formula & symmetry & case & method & remark & result \\
\hline
the gas-phase ion-pair formation e⁻ + GeMe2(tBu) → GeMe(tBu)⁺ + CH3⁻ + e⁻ & - & - & ωB97M-V//ωB97X-D3(BJ) & not checked against measurements & thermochemical threshold at 0 K 9.43 eV \\
gaseous HOI⁻ & - & doublet, anion of: hypoiodous acid & ωB97X-D3(BJ) & - & harmonic vibrational frequency of mode 1 of 3 (ascending order) 214 1/cm; harmonic vibrational frequency of mode 2 of 3 (ascending order) 644 1/cm; harmonic vibrational frequency of mode 3 of 3 (ascending order) 3825 1/cm \\
pair of neutral Cs and Bi atoms in vacuum & - & lowest electronic state found, relative to the separate atoms & scalar-relativistic PBE0 & not checked against measurements; lacks spin-orbit coupling, which matters here & interaction energy at a separation of 2 Å 10.28 eV; interaction energy at a separation of 2.2 Å 4.777 eV; interaction energy at a separation of 2.4 Å 2.093 eV; interaction energy at a separation of 2.6 Å 0.848 eV; interaction energy at a separation of 2.8 Å -0.071 eV; interaction energy at a separation of 3 Å -0.609 eV \\
V_O near the orthorhombic Hf$_{0.5}$Zr$_{0.5}$O$_{2}$(100)/amorphous SiO$_{2}$ interface & - & 5.0 Å into the amorphous SiO2 from interface 1, total charge +1, reaction: Si-H-Si → Si-Si + H on a nearby anion & r2SCAN meta-GGA & one path at one site in one model; not checked against measurements & E$_{a}$ (forward) 1.54 eV \\
wurtzite AlN with Sr on 4.17% of the cation sites and Sn on 4.17% of the cation sites & - & stress-free, one quasi-random Al44Sr2Sn2N48 cell & DFT-LDA & the same calculation in r2SCAN+rVV10 missed its lab check & ε∞ (E ⊥ c) 4.72; ε$_{∞}$,∥ 4.91 \\
gas-phase dissociative electron attachment e⁻ + SiMe3(CH2Ph) → SiMe3 + CH2Ph⁻ & - & - & ωB97M-V//ωB97X-D3(BJ) & not checked against measurements & thermochemical threshold at 0 K 2.67 eV \\
gas-phase dissociative electron attachment e⁻ + Ru(allyl)(cod) → Ru(cod)⁻ + allyl & - & cod: 1,5-cyclooctadiene & ωB97M-V//ωB97X-D3(BJ) & not checked against measurements & thermochemical threshold at 0 K 2.79 eV \\
Ir & Fm-3m & (11 -1 1) surface, unreconstructed, vicinal to (100) & RPBE on rescaled PBEsol geometries & not checked against measurements & surface energy 2.67 J/m2 \\
gas-phase dissociation AlMe(SH) → Al(SH) + CH3 & - & - & CCSD(T)//ωB97X-D3(BJ) & not checked against measurements & bond dissociation energy D_0 1.66 eV \\
gaseous GaF3(NHMe2) & - & name: (dimethylamine)trifluorogallium & ωB97X-D3(BJ) & - & E$_{ZPE}$ 2.808 eV \\
N at a Σ = 7 (0001) twist boundary in hcp Ru & - & one solute atom per 1.33 nm² & r2SCAN meta-GGA & only its sign was checked against measurements & solute-induced change in the work of separation per solute atom in the Rice-Wang model, lowest-energy site on either fracture surface (negative = embrittling) -1.59 eV; Δ(2γ_int), solute at its most stable site on either fracture surface -0.19 J/m2 \\
MFM capacitor at 0 V (ferroelectric: tetragonal P4mm BaTiO$_{3}$ (001), both electrodes: Rh (001)) & - & 17 cation planes thick, ending in BaO, fcc Rh strained to fit the film, abrupt single-domain model & PBEsol on r2SCAN+rVV10 geometries & not checked against measurements; a band edge may be pinned at the Fermi level & normal component of the electric field within the film (negative if directed against the polarisation) 1.1 MV/cm \\
product complex for the gas-phase ligand-exchange reaction Ga(CH$_{3}$)$_{3}$ + BH$_{3}$ → GaH(CH$_{3}$)$_{2}$ + BH$_{2}$CH$_{3}$ & - & singlet & PW6B95-D3(BJ)//ωB97X-D3(BJ) & not checked against measurements & enthalpy at 298 K with respect to the infinitely separated reactants -149.3 kJ mol⁻¹ \\
Hf$_{3}$Sb & I$\bar{4}$ & r2SCAN structure & r2SCAN + Boltzmann transport with a constant mean free path & this method missed its lab check; so anisotropic that a polycrystal's value can lie far from the mean & Hall carrier concentration n$_{H}$ at 295 K (from the magnitude of the mean R$_{H}$) 0.842 ×10²² cm⁻³; Hall mobility μ$_{H}$ at 295 K per nanometer of mean free path 1.63 cm2/V·s \\
MeOH adsorbed on amorphous SiO2 with 4.1 Si-CH3 per nm² & - & coverage 0.69 per nm², intact & r2SCAN+rVV10 & one small patch, and a learned potential made the glass & substrate deformation energy E$_{def}$,sub 0.01 eV; molecular deformation energy on adsorption 0.01 eV; E$_{int}$ between the deformed adsorbate and surface -0.45 eV; nonlocal dispersion contribution to the adsorption energy -0.19 eV; zero-point energy change upon adsorption (ΔZPE) 0.04 eV; highest harmonic vibrational frequency of the adsorbate 3751 1/cm \\
aluminum vacancy diffusion along the Σ3(111)[1$\bar{1}$0] STGB in CsCl-structured IrAl & - & - & DFT (PBEsol) & not checked against measurements & migration barrier E$_{m}$, [1$\bar{1}$0] direction 0.98 eV; migration barrier E$_{m}$, [11$\bar{2}$] direction 0.98 eV; lowest activation energy for migration along the boundary minus that in the bulk -1.47 eV; migration barrier in the easiest direction minus the bulk's, plus the segregation energy 0.23 eV \\
Ge dangling bond back-bonded to three Ge atoms near the SiO$_{2}$/Ge(001) interface & - & 0.7 Å into the Ge from interface 1, total charge +1, reaction: Ge-H + H on an anion → bare Ge + H2 & r2SCAN meta-GGA & one path at one site in one model; the reactants have a lower arrangement; not checked against measurements & E$_{a}$ (forward) 0.51 eV; reaction energy ΔE$_{r}$ (E$_{FS}$ − E$_{IS}$) 0.25 eV \\
h-BN on monolayer WSe2 & - & mean line of the regular Se atoms inside the monolayer WSe2 in a stack & PBEsol ΔSCF on HSE06+D3(BJ) geometries & one small model of the interface & difference of the Se 3d binding energy from that of gaseous H2Se (the solid's counted from the valence band maximum of monolayer WSe2, and the gas's from the vacuum level) -8.06 eV \\
polar Pca2_1 Hf$_{0.5}$Zr$_{0.5}$O$_{2}$(111) slab between the (0001) faces of two ruthenium electrodes shorted together & - & 6 cation planes thick, ordered alloy, hcp Ru strained to fit the film, abrupt single-domain model, polarization counted from cubic fluorite, with Al in place of all the outermost cations and 1/2 O removed for each outermost cation at its top interface, polarized toward the top interface & TASK on r2SCAN+rVV10 geometries & not checked against measurements & shift in the top-electrode electron injection barrier, referenced to the stoichiometric interface -0.24 eV \\
boron-doped zinc blende AlN, 4.17 at.% on the cation sublattice & - & stress-free, one quasi-random Al46B2N48 cell & HSE06 on r2SCAN+rVV10 geometries & this method missed its lab check & calculated band gap (counting any defect levels) 4.50 eV \\
decomposition of surface-bound RhF$_{3}$ to surface-bound RhF$_{2}$ and fluorine adatom on Rh(111) & - & - & rev-vdW-DF2 & the saddle is mainly another motion than the bond's breaking & TS Rh···F distance (bond cleavage) 1.99 Å; imaginary frequency of the transition state (magnitude, rigid slab) 93 1/cm; net atomic Bader charges summed over the adsorbate in the transition state -0.87 e; zero-point energy contribution to the forward activation barrier -0.02 eV \\
amorphous Ga-Zn oxide (Ga:Zn = 5:1) & - & H atom (neighbours Ga at 1.68 Å (which has 4 O), Ga at 1.97 Å (5 O); nearest O at 2.40 and 2.46 Å) at interstitial H (charge -1; as H on metal; nearest metals Ga at 1.7 Å, Ga at 2.0 Å, Ga at 2.5 Å, Zn at 2.9 Å and Ga at 3.1 Å) & HSE06 on r2SCAN geometries & such values missed their lab check, which had only other elements; a learned potential made the glass; usually not the lowest form at this charge & nuclear quadrupole coupling constant C_Q of ²H 0.048 MHz; asymmetry parameter of the nuclear quadrupole interaction 0.62 \\
CoSi & P2$_{1}$3 & Cu$_{Si}$ center & r2SCAN meta-GGA & its electronic state is unsure & Ω$_{rel}$ (supercell size: 216 sites) 2.3 Å3; separation between the defect atom and its nearest Co neighbour 2.40 Å; Bader charge of the Cu defect atom 0.02 e \\
substitutional Co (Ni site) at the (110) twin boundary of NiSi in the MnP structure & - & 2.94 solute atoms per nm² & LAK + Landauer transport & the same calculation in r2SCAN missed its lab check on pure metals' clean boundaries; the solute hardly binds there; the solute's site lies off the boundary plane; may not be converged & impurity-induced excess boundary resistance (resistance × area) -0.020 fΩ m²; ASR (area-specific resistance) 1.17 fΩ m²; mean electron reflection probability 41.2 %; Landauer conductance per unit area 0.3524 ×10¹⁵ S/m² \\